DFT results

glassy Si0.75B0.25O0.495N0.92 by r²SCAN+rVV10 (remark: a learned potential made the glass) → density 2.573 g cm⁻³, modulus of elasticity in tension 154 GPa, average coordination number of the cations 3.72, mean bond length ⟨d⟩ 1.653 Å, formation energy relative to the pure elements -1.55 eV atom⁻¹
glassy 75TiO2-14.4Nb2O5-10.6La2O3 (mol%) by r²SCAN with HSE06's shift (remark: a learned potential made the glass) → computed optical gap E_opt from Tauc extrapolation 4.16 eV, n (λ = 633 nm) 2.291
a-Ti55Al26La19 by DFT-r2SCAN (remark: a learned potential made the glass) → density 4.756 g cm⁻³, average coordination number Z 12.0, mean bond length ⟨d⟩ 3.062 Å, formation energy relative to the pure elements -0.0460 eV atom⁻¹
glassy Si20C40H40 (ρ = 2.395 g/cm³) by r²SCAN with HSE06's shift (remark: a learned potential made the glass; this method failed a lab check: refractive index) → n (λ = 633 nm) 2.304
glassy 75SiO2-18.8La2O3-6.3Al2O3 (mol%) by DFT-HSE06 (remark: a learned potential made the glass) → computed bandgap energy with band tails included 5.77 eV
glassy Ge22Sb19S59 by DFT-HSE06 (remark: a learned potential made the glass) → computed E_g (without band tails) 2.51 eV
glassy La0.6Zr0.4O1.457N0.162 by r²SCAN+rVV10 (remark: a learned potential made the glass) → density 5.987 g cm⁻³, modulus of elasticity in tension 96.9 GPa, average coordination number of the cations 6.41, mean bond length ⟨d⟩ 2.357 Å, formation energy relative to the pure elements -3.49 eV atom⁻¹
amorphous Ge13Se50Te37 by r²SCAN+rVV10 (remark: a learned potential made the glass) → density 4.882 g cm⁻³, modulus of elasticity in tension 16.0 GPa, average coordination number Z 2.35, mean bond length ⟨d⟩ 2.533 Å, formation energy relative to the pure elements -0.0151 eV atom⁻¹